DFT results

rev-vdW-DF2 gives one Cl atom in Mo(100) (substitutional site, top surface layer) (Cl shifts off the site during geometry optimization) (remark: run without spin, though it may be magnetic; metastable, as the impurity lies lower away from the site) a vertical offset of Cl above the highest atoms of the clean substrate of 0.70 angstrom, an off-centre displacement of the chlorine atom of 1.44 angstrom, a Cl–Mo NN distance of 2.48 angstrom, a net Bader charge of Cl of -0.63 e and a maximum displacement of the host atoms of 0.35 angstrom. rev-vdW-DF2 gives substitutional Cl at the Co site 3.0 Å below the Co/Si-terminated CoSi(100) surface (Cl shifts off the site during geometry optimization) a vertical offset of Cl above the highest atoms of the clean substrate of -2.27 angstrom, an off-centre displacement of the chlorine atom of 0.86 angstrom, a Cl–Co NN distance of 2.21 angstrom, a Cl–Si NN distance of 2.41 angstrom, a net Bader charge of Cl of -0.76 e and a maximum displacement of the host atoms of 0.90 angstrom. rev-vdW-DF2 predicts that Cl absorbed interstitially just under the Si-terminated CoSi2(111) surface (2.0 Cl atoms/nm², lowest-energy site 2.58–5.16 Å below the surface) (remark: a whole plane shifted sideways, so it may depend on the slab's size) has a vertical offset of Cl above the highest atoms of the clean substrate of -3.26 angstrom, a Cl–Co NN distance of 2.04 angstrom, a Cl–Si NN distance of 2.13 angstrom and a net Bader charge of Cl of -0.94 e. rev-vdW-DF2 predicts that Cl in place of one Ru atom 2.3 Å below the stepped Ru(10-15) surface (remark: metastable, as the impurity lies over 1 eV lower away from the site) has a vertical offset of Cl above the highest atoms of the clean substrate of -2.83 angstrom, an off-centre displacement of the chlorine atom of 0.57 angstrom, a Cl–Ru NN distance of 2.29 angstrom, a net Bader charge of Cl of -0.41 e and a maximum displacement of the host atoms of 0.15 angstrom.